Within LAK with a full core hole on r2SCAN geometries, an O atom (neighbours Ga at 1.85 Å (which has 5 O), In at 2.08 Å (4 O), In at 2.10 Å (6 O); 3.79 Å from the defect) at an O vacancy (charge 0; the missing O was bonded to 3 In and 1 Ga; nearest metals In at 1.9 Å, In at 2.0 Å, In at 2.5 Å, Ga at 2.5 Å and Ga at 2.9 Å) in amorphous InGaZnO4 (remark: such values missed their lab check; a learned potential made the glass) is found to have a ΔE$_{onset}$ (O K-edge XAS, relative to the same atom without the defect) of 0.14 eV and a ΔE$_{centroid}$ (O K-edge XAS, relative to the same atom without the defect) of 0.12 eV.

Within LAK with a full core hole on r2SCAN geometries, an O atom (neighbours Ga at 1.86 Å (which has 4 O), Zn at 2.07 Å (4 O), Zn at 2.09 Å (4 O), In at 2.19 Å (5 O); 2.15 Å from the defect) at an O vacancy (charge 0; the missing O was bonded to 1 In, 1 Ga and 1 Zn; nearest metals In at 1.9 Å, Zn at 2.0 Å, Ga at 2.0 Å, Zn at 3.2 Å and Zn at 3.3 Å) in amorphous phase of In-Ga-Zn-O with 1:1:4 cation stoichiometry (remark: such values missed their lab check; a learned potential made the glass; it may ionize in a larger cell) is found to have a ΔE$_{onset}$ (O K-edge XAS, relative to the same atom without the defect) of -0.24 eV and a ΔE$_{centroid}$ (O K-edge XAS, relative to the same atom without the defect) of 0.02 eV.